First-principles data

[r2SCAN] low-density a-InGaZnO4 model with ρ = 5.53 g·cm⁻³, O atom (bonded to 1 In, 1 Ga and 1 Zn at 1.81 to 2.12 Å), pristine, quenched model 6 (remark: such values missed their lab check; a learned potential made the glass): ¹⁷O C_Q = 4.16 MHz, asymmetry parameter η of the electric field gradient tensor = 0.82